Simulation summary

r2SCAN gives a hydrogen interstitial defect (H_i) in Ca3Pd13Sb2 [P4/mmm] an interstitial hydrogen binding energy of 0.59 eV, a relaxation volume of one H interstitial of 2.0 Å^3 and a net cell magnetic moment change ΔM for one added H atom of 0.00 Bohr magnetons.

BEEF-vdW gives interstitial H in LaCu4Al [Cmmm] an interstitial hydrogen binding energy of 0.06 eV, a relaxation volume of one H interstitial of 1.3 Å^3 and a net cell magnetic moment change ΔM for one added H atom of 0.00 Bohr magnetons.

r2SCAN predicts that a hydrogen interstitial defect (H_i) in Sc2ZrTiN4 [I4/mmm] has an interstitial hydrogen binding energy of -1.71 eV, a relaxation volume of one H interstitial of 3.4 Å^3 and a net cell magnetic moment change ΔM for one added H atom of 0.30 Bohr magnetons.

r2SCAN predicts that a hydrogen interstitial defect (H_i) in Gd5Pt2Sb [I4/mcm] has an interstitial hydrogen binding energy of 0.96 eV, a relaxation volume of one H interstitial of 1.1 Å^3 and a net cell magnetic moment change ΔM for one added H atom of -0.81 Bohr magnetons.

r2SCAN predicts that a hydrogen interstitial defect (H_i) in PrMg12 [I4/mmm] (remark: 4f moments left out) has an interstitial hydrogen binding energy of 0.09 eV, a relaxation volume of one H interstitial of 1.5 Å^3 and a net cell magnetic moment change ΔM for one added H atom of 0.00 Bohr magnetons.

r2SCAN predicts that a hydrogen interstitial defect (H_i) in NdIrGe3 [I4mm] (remark: 4f moments left out) has an interstitial hydrogen binding energy of -0.67 eV, a relaxation volume of one H interstitial of 3.7 Å^3 and a net cell magnetic moment change ΔM for one added H atom of 0.00 Bohr magnetons.

r2SCAN gives a hydrogen interstitial defect (H_i) in ReAlSi [P4/nmm] an interstitial hydrogen binding energy of -1.60 eV, a relaxation volume of one H interstitial of 3.3 Å^3 and a net cell magnetic moment change ΔM for one added H atom of 0.00 Bohr magnetons.

r2SCAN gives a hydrogen interstitial defect (H_i) in C40 MoSi2 an interstitial hydrogen binding energy of -2.09 eV, a relaxation volume of one H interstitial of 3.9 Å^3 and a net cell magnetic moment change ΔM for one added H atom of 0.00 Bohr magnetons.

r2SCAN gives a hydrogen interstitial defect (H_i) in TmNi2Ge2 [I4/mmm] (remark: 4f moments left out) an interstitial hydrogen binding energy of -0.35 eV, a relaxation volume of one H interstitial of 2.6 Å^3 and a net cell magnetic moment change ΔM for one added H atom of 0.00 Bohr magnetons.

r2SCAN gives a hydrogen interstitial defect (H_i) in Y3Pd [Pnma] an interstitial hydrogen binding energy of 1.00 eV, a relaxation volume of one H interstitial of 1.8 Å^3 and a net cell magnetic moment change ΔM for one added H atom of -0.86 Bohr magnetons.

r2SCAN predicts that a hydrogen interstitial defect (H_i) in Rh4Ge5 [P-4c2] has an interstitial hydrogen binding energy of -0.51 eV, a relaxation volume of one H interstitial of 2.4 Å^3 and a net cell magnetic moment change ΔM for one added H atom of 0.00 Bohr magnetons.

r2SCAN predicts that a hydrogen interstitial defect (H_i) in Ta4NbC5 [R-3m] has an interstitial hydrogen binding energy of -1.78 eV, a relaxation volume of one H interstitial of 3.6 Å^3 and a net cell magnetic moment change ΔM for one added H atom of 0.00 Bohr magnetons.

PBE gives interstitial H in LuNiB4 [Cmmm] an interstitial hydrogen binding energy of -1.05 eV, a relaxation volume of one H interstitial of 2.4 Å^3 and a net cell magnetic moment change ΔM for one added H atom of 0.00 Bohr magnetons.

r2SCAN predicts that a hydrogen interstitial defect (H_i) in CaSm4Pd2Sb [I4/mcm] (remark: 4f moments left out) has an interstitial hydrogen binding energy of 1.02 eV, a relaxation volume of one H interstitial of 3.2 Å^3 and a net cell magnetic moment change ΔM for one added H atom of 0.00 Bohr magnetons.

r2SCAN gives a hydrogen interstitial defect (H_i) in LiRhIrSi2 [P4/nmm] an interstitial hydrogen binding energy of -0.38 eV, a relaxation volume of one H interstitial of 1.5 Å^3 and a net cell magnetic moment change ΔM for one added H atom of 0.00 Bohr magnetons.

r2SCAN predicts that a hydrogen interstitial defect (H_i) in SrCa2Pd [Cmcm] has an interstitial hydrogen binding energy of 0.80 eV, a relaxation volume of one H interstitial of -1.6 Å^3 and a net cell magnetic moment change ΔM for one added H atom of 0.00 Bohr magnetons.